Calculations on AsBiO₄(001) surface (P2₁/c) with DFT (r2SCAN) yield a surface energy γ of 0.46 J/m^2.
With DFT (r2SCAN), we obtain for BeCu₄Er(011̄2) surface (R3m) a surface energy γ of 1.70 J/m^2.
With r2SCAN+rVV10, we obtain for the (331) surface of Ba2ZnWO6 (Fm-3m) a surface energy γ of 1.33 J/m^2.
With DFT (r2SCAN), we obtain for Cl₂CsKO₈(101̄7) surface (R3̄m) a surface energy γ of 0.16 J/m^2.
With r2SCAN+rVV10, we obtain for hR24-B₃W(101̄1) surface a surface energy γ of 3.18 J/m^2.
Calculations on AsMg₂N₃(100) surface (Cmc2₁) with DFT (r2SCAN) yield a surface energy γ of 1.49 J/m^2.
Calculations on In₃₁OsS₃₂Te₁₆(001) surface (Cm) with r2SCAN+rVV10 yield a surface energy γ of 0.57 J/m^2.
With DFT (r2SCAN), we obtain for the (100) surface of A15 V3Si (Pm-3n) a surface energy γ of 2.51 J/m^2.
With DFT (r2SCAN), we obtain for K₆O₇Si₂(102̄) surface (P2₁/c) a surface energy γ of 0.37 J/m^2.
Calculations on AsIr₃Se₇(112̄0) surface (R3) with r2SCAN+rVV10 (remark: may be polar) yield a surface energy γ of 1.42 J/m^2.
With r2SCAN+rVV10, we obtain for CCePRu₂(132) surface (Cmcm) a surface energy γ of 2.09 J/m^2.
Experimentally, O2Si (quartz, P3121) has a surface energy of 0.76 J/m² (single crystal, (11-20) face, 298 K, double cantilever cleavage). With DFT (r2SCAN), we obtain for O₂Si(112̄0) surface (P6₂22) (remark: may be polar) a surface energy γ of 2.97 J/m^2.
With DFT (r2SCAN), we obtain for the (10-12) surface of DyZnGa (P63/mmc) a surface energy γ of 1.15 J/m^2.
With DFT (r2SCAN), we obtain for BiGaO₃(112̄0) surface (R3c) a surface energy γ of 1.07 J/m^2.
Calculations on AlBa₃Sb₃(100) surface (Cmce) with r2SCAN+rVV10 yield a surface energy γ of 0.43 J/m^2.
With DFT (r2SCAN), we obtain for the (100) surface of MgZn (Pmma) a surface energy γ of 0.78 J/m^2.